First-principles data

| Formula | Symmetry | System | Functional | Remark | Result |
|---|---|---|---|---|---|
| wurtzite GaN | P63mc, hexagonal | Cd–Ca defect pair (Cd_Ga–Ca_Ga), overall spin moment 1 μB when the defect charge is +1, 0 μB when it is 0 | HSE | the spin is unsure; may be a broken-symmetry spin state; such values missed their lab check | ħω_eff, charge state q = +1, along the +1/0 configuration coordinate 29 meV; ΔE_rel at q = 0, initial geometry q = +1 0.35 eV; electron–phonon coupling strength (Huang–Rhys factor) in charge state 0, from the geometry of charge state +1 7.5; ħω_eff, charge state q = 0, along the +1/0 configuration coordinate 34 meV; free-to-bound emission linewidth at 0 K (electron capture in charge state +1) 0.34 eV |
| sphalerite ZnSe | - | P substitutional on Se, overall spin moment 0 μB when the defect charge is +1, 1 μB when it is 0 | r²SCAN | one vibration describes it poorly; one charge would lose its carrier to a band; such values missed their lab check | ħω_eff, charge state q = +1, along the +1/0 configuration coordinate 22 meV; electron–phonon coupling strength (Huang–Rhys factor) in charge state 0, from the geometry of charge state +1 110; ħω_eff, charge state q = 0, along the +1/0 configuration coordinate 24 meV |
| ferroelectric orthorhombic HfO2 | - | N substitutional on O, at the O site with 3 Hf neighbors (average distance 2.10 Å), spin moment 1 μB in the +2 charge state and 0 μB in the +1 charge state, with the +2 charge state in a metastable structure | r²SCAN | such values missed their lab check | ħω_eff, charge state q = +2, along the +2/+1 configuration coordinate 30 meV; ΔE_rel at q = +1, initial geometry q = +2 1.34 eV; electron–phonon coupling strength (Huang–Rhys factor) in charge state +1, from the geometry of charge state +2 37; ħω_eff, charge state q = +1, along the +2/+1 configuration coordinate 32 meV; free-to-bound emission linewidth at 0 K (electron capture in charge state +2) 0.55 eV |
| hexagonal La2O3 | P-3m1 | Fe on La's site, net spin 7 μB at charge +2 and 6 μB at charge +1 | r²SCAN | the spin is unsure; one vibration describes it poorly; such values missed their lab check | ħω_eff, charge state q = +2, along the +2/+1 configuration coordinate 15 meV; electron–phonon coupling strength (Huang–Rhys factor) in charge state +1, from the geometry of charge state +2 36; ħω_eff, charge state q = +1, along the +2/+1 configuration coordinate 18 meV; free-to-bound emission linewidth at 0 K (electron capture in charge state +2) 0.35 eV |
| w-AlN | - | Be substitutional on Al, overall spin moment 1 μB when the defect charge is 0, 0 μB when it is -1 | DD-r2SCAN | such values missed their lab check | ħω_eff, charge state q = 0, along the 0/-1 configuration coordinate 49 meV; ΔE_rel at q = -1, initial geometry q = 0 1.35 eV; electron–phonon coupling strength (Huang–Rhys factor) in charge state -1, from the geometry of charge state 0 20; ħω_eff, charge state q = -1, along the 0/-1 configuration coordinate 64 meV; free-to-bound emission linewidth at 0 K (electron capture in charge state 0) 0.57 eV |
| α-quartz SiO2 | - | F–Al defect pair (F_i–Al_Si), overall spin moment 1 μB when the defect charge is +1, 0 μB when it is 0 | HSE | the same atoms are lower as another defect; such values missed their lab check | ħω_eff, charge state q = +1, along the +1/0 configuration coordinate 27 meV; ΔE_rel at q = 0, initial geometry q = +1 1.19 eV; electron–phonon coupling strength (Huang–Rhys factor) in charge state 0, from the geometry of charge state +1 27; ħω_eff, charge state q = 0, along the +1/0 configuration coordinate 35 meV; free-to-bound emission linewidth at 0 K (electron capture in charge state +1) 0.66 eV |
| ZrSiO4 | I41/amd | Al on Si's site, net spin 2 μB at charge +1 and 1 μB at charge 0 | HISS | the same atoms are lower as another defect; such values missed their lab check | ħω_eff, charge state q = +1, along the +1/0 configuration coordinate 37 meV; ΔE_rel at q = 0, initial geometry q = +1 1.43 eV; electron–phonon coupling strength (Huang–Rhys factor) in charge state 0, from the geometry of charge state +1 30; ħω_eff, charge state q = 0, along the +1/0 configuration coordinate 42 meV; free-to-bound emission linewidth at 0 K (electron capture in charge state +1) 0.57 eV |
| β-Si3N4 | P63/m, hexagonal | H–Mg defect pair (H_i–Mg_Si), total magnetic moment 1 μB for q = 0 and 0 μB for q = -1, metastable configuration at q = 0 | DD-r2SCAN | such values missed their lab check | ħω_eff, charge state q = 0, along the 0/-1 configuration coordinate 64 meV; ΔE_rel at q = -1, initial geometry q = 0 0.95 eV; electron–phonon coupling strength (Huang–Rhys factor) in charge state -1, from the geometry of charge state 0 12; ħω_eff, charge state q = -1, along the 0/-1 configuration coordinate 74 meV; free-to-bound emission linewidth at 0 K (electron capture in charge state 0) 0.67 eV |